[r²SCAN] a-InGaZnO (In:Ga:Zn = 5:1:6), O atom (bonded to 1 In and 3 Zn; 2.65 Å from the defect) at an O vacancy (charge +2; the missing O was bonded to 1 In and 3 Zn; nearest metals Zn at 1.8 Å, Zn at 2.4 Å, Zn at 2.5 Å, Zn at 2.9 Å and In at 3.2 Å) (remark: such values missed their lab check; a learned potential made the glass): C_Q(¹⁷O) = 0.51 MHz, quadrupolar asymmetry parameter ηQ = 0.78
[HSE06-D3(BJ)//r²SCAN+rVV10] H-covered Si(001)-2×1, reaction SnCl4(g) + H* → SnCl3* + HCl(g) (exchange with a surface group; the two bonds swap partners) at a surface Ge atom next to Ge, slab model with a 2.36 nm² lateral cell (remark: not checked against measurements): ΔE_ads before reaction (negative if bound) = -0.55 eV
[r²SCAN+rVV10] NH₂-terminated α-cristobalite SiO₂(101) (4.9 NH₂/nm²), band of the scissor of NH2 bonded to Si (3 modes per cell) at the reacting site before the step N-H* + Hf(NEtMe)4 → N-Hf(NEtMe)3* + HNEtMe, computational cell 1.6 nm² in area (remark: not checked against measurements; one of several forms of this termination): absolute IR intensity A per cell (E-field perpendicular to the surface) = 89 km/mol
[DD-RSH-CAM] Dy2O3 (Ia-3), Ga on Dy's site, on the 8a site with 6 O neighbours at a mean 2.28 Å (remark: the carriers may be the host's own; a charge may not be stable; a further charge may be stable): highest stable defect charge state = 2 e